{"formula": "InAsO4", "sg": "P3121", "xc": "SevenNet-0+D3(BJ) (machine-learned potential)", "remark": "without LO-TO splitting", "top optical phonon [cm⁻¹]": 843}
{"formula": "YSc3Al2N6", "sg": "C2", "case": "(001) plane strained biaxially by -1%", "xc": "MACE-MPA-0 (machine-learned potential)", "volume [Å³ per atom]": 10.9}
{"formula": "W2CuNiAl8", "sg": "P4/mmm", "xc": "SevenNet-l3i5 (machine-learned potential)", "bulk modulus [GPa]": 114}
{"formula": "zinc-blende SiGe", "sg": "F-43m", "case": "-0.75% biaxial strain in the (001) plane", "xc": "HSE06 hybrid DFT", "theoretical band gap [eV]": 1.10, "lab value": "Si0.5Ge0.5 (alloy, amorphous): optical gap = 1.45 eV (film, hydrogenated a-Si,Ge:H, about 50 at.% Ge, glow discharge, Tauc plot)"}
{"formula": "Hf2Nb2CrN5", "sg": "I4/mmm", "case": "(001) plane strained biaxially by +1.2%", "xc": "DFT-LDA", "density of states within about 0.2 eV of the Fermi level [states/eV per atom]": 0.444, "spin polarisation near the Fermi level [%]": 4.00, "largest spin moment on one atom [μB]": 2.057}
{"formula": "ordered Sn0.75Si0.25O2", "sg": "R-3", "case": "(0001) plane strained biaxially by +2.4%", "xc": "DFT (PBEsol)", "remark": "without LO-TO splitting", "top optical phonon [cm⁻¹]": 685}
{"formula": "PtNiAl2", "sg": "P21", "case": "+0.8% biaxial strain in the (010) plane", "xc": "MACE-MPA-0 (machine-learned potential)", "volume [Å³ per atom]": 13.8}
{"formula": "cuprite red copper oxide", "xc": "PET-OMAD-S (machine-learned potential)", "lowest optical phonon at the zone centre (negative if imaginary) [cm⁻¹]": 37.04}
{"formula": "Ba2ZrTiO6", "sg": "Fm-3m", "case": "+1% uniaxial strain along [110]", "xc": "DFT (PBEsol)", "volume [Å³ per atom]": 13.6}
{"formula": "Zr3TiSe8", "sg": "Pmm2", "xc": "SCAN", "hole mass (harmonic mean over directions) [m_e]": 0.531}
{"formula": "chromium(III) oxide chloride", "case": "isolated sheet", "xc": "PBE+U", "net moment [μB per atom]": 1.00}
{"formula": "ordered MoSe0.25Te1.75", "sg": "P3m1", "xc": "rev-vdW-DF2", "volume [Å³ per atom]": 24.7}
{"formula": "ordered Ba0.5Sr0.5TiO3", "sg": "P4/mmm", "xc": "DFT (PBEsol)", "energy of formation [eV per atom]": -3.21}
{"formula": "Pb2LaNbO6", "sg": "P4/mmm", "xc": "MACE-MPA-0 (machine-learned potential)", "remark": "without LO-TO splitting", "top optical phonon [cm⁻¹]": 745}
{"formula": "NbWMo2Ge8", "sg": "Pmmm", "case": "+2% strain along [100], no Poisson relaxation", "xc": "DFT (PBEsol)", "mean distance to the nearest neighbour [Å]": 2.695, "shortest distance from Mo to its first shell of neighbours [Å]": 2.709, "longest distance from Mo to its first shell of neighbours [Å]": 2.775}
{"formula": "VMnAs", "sg": "P4/nmm", "case": "(100) plane strained biaxially by +2.25%", "xc": "DFT (PBEsol)", "remark": "doubtful: the cells may differ in a second way, such as a distortion that only some of them made, so their differences needn't come from the stated change", "density of states within about 0.2 eV of the Fermi level [states/eV per atom]": 1.099, "spin polarisation near the Fermi level [%]": 2.42, "largest spin moment on one atom [μB]": 2.330, "energy relative to the unstrained cell [meV/atom]": 2.502, "mean in-plane stress, positive in tension [GPa]": 1.824}
{"formula": "β-trisilicon tetranitride", "case": "(0001) plane strained biaxially by +2.25%", "xc": "GFN1-xTB (tight binding)", "mean electron mass [electron masses]": 1.23, "lab value": "Si3N4 (amorphous): electron mass = 0.5 m_e (film, approximate value)"}
{"formula": "zirconium disulphide", "sg": "P21/c", "xc": "DFT (PBEsol)", "volume [Å³ per atom]": 19.8}
{"formula": "ordered PbS0.75Se0.25", "sg": "R-3m", "case": "(0001) plane strained biaxially by -1%", "xc": "DFT (PBEsol)", "remark": "doubtful: the gap is so narrow that the bands may be crossed or inverted", "theoretical smallest direct gap [eV]": 0.140}
{"formula": "SnZnS2", "sg": "Cm", "xc": "MACE-MPA-0+D3(BJ) (machine-learned potential)", "remark": "doubtful: it relaxed to a cell whose proportions differ from the given one's by over 8%", "energy of formation [eV per atom]": -0.55}
{"formula": "ordered AsSbS1.5Te1.5", "sg": "Cm", "xc": "DFT (PBEsol)", "hole mass (harmonic mean over directions) [m_e]": 0.593}
{"formula": "SnPbSi4Ge6", "sg": "Pm", "xc": "DFT (PBE)", "density of states within about 0.4 eV of the Fermi level [states/eV per atom]": 0.059}
{"formula": "B2Al5P2As5", "sg": "R3m", "xc": "GFN1-xTB (tight binding)", "remark": "without LO-TO splitting", "top optical phonon [cm⁻¹]": 601}
{"formula": "CoCu", "sg": "P3m1", "case": "(0001) plane strained biaxially by +0.75%", "xc": "DFT (PBE)", "strain normal to the (0001) plane [%]": -0.448}